At the LDA (VWN) level, cubic LiZrRhSn (F-43m) shows a directional harmonic mean hole mass ⟨1/mh*⟩⁻¹ of 0.931 mₑ. At the HSE06 hybrid DFT level, monoclinic ordered Cd0.5Zn0.5Se0.75Te0.25 (Pm) (+6.75% shear deformation between [001] and [010]) shows a calculated min. direct gap of 1.553 eV, an elastic strain energy of 7.553 meV/atom and a shear stress of 1.302 GPa. According to evGW@r2SCAN, triclinic ordered In0.75Ga0.25SeI (P1) has a calculated Eg of 3.0 eV. According to r2SCAN meta-GGA, tetragonal CsCuI2 (P4/nmm) has an E_f of -1.0 eV/atom. According to r2SCAN meta-GGA, cubic Mg3SnO (Pm-3m) (with the lattice vectors of Mg3GeO) has a lowest optical phonon frequency at Γ (imaginary shown as negative) of 193.5 cm⁻¹. At the DFT-LDA level, tetragonal Ca5Mg (P4/mmm) (remark: doubtful: it includes the strain energy of another functional's geometry) shows an E_f of 0.0 eV/atom. According to DFT-LDA, trigonal PbCdSnS3 (P3m1) has a directional harmonic mean hole mass ⟨1/mh*⟩⁻¹ of 0.451 mₑ. At the GFN1-xTB (tight binding) level, Pb5Se4Te (R-3m) (-2% biaxial strain in the (0001) plane) shows a lowest optical phonon frequency at Γ (imaginary shown as negative) of -69.93 cm⁻¹. According to SevenNet-l3i5 (machine-learned potential), orthorhombic MnFeInGa (Pmmm) (-1% biaxial strain parallel to (010)) (remark: doubtful: it relaxed to a cell whose proportions differ from the given one's by over 8%) has a volume per atom of 15 A^3/atom. According to PET-MAD-S 1.6 (machine-learned potential), orthorhombic In6P5As (C222) has a volume per atom of 26 A^3/atom. At the HSE06 hybrid DFT level, trigonal Na3In3SeS5 (P31m) (at 1.5 gigapascals) shows a lowest optical phonon frequency at Γ (imaginary shown as negative) of 83.84 cm⁻¹. At the DFT (PBEsol) level, tetragonal LiAlS2 (P-4m2) (remark: without LO-TO splitting) shows an ω_max(Γ) of 487 cm⁻¹. According to HSE06+D3, trigonal Bi2STeCl2 (P3m1) (uniaxially strained by +1% along [0001]) has a calculated min. direct gap of 1.693 eV. According to HSE06 hybrid DFT, hexagonal TiAg2 (P6/mmm) has a calculated Eg of 0.0 eV. At the HSE06 hybrid DFT level, ZrTiAs2 (R-3m) (remark: doubtful: it includes the strain energy of another functional's geometry) shows an E_f of -1.1 eV/atom. At the GFN1-xTB (tight binding) level, orthorhombic ordered Sn0.25Si0.75 (Cmcm) (-2.25% biaxial strain parallel to (100)) shows a volume per atom of 23 A^3/atom.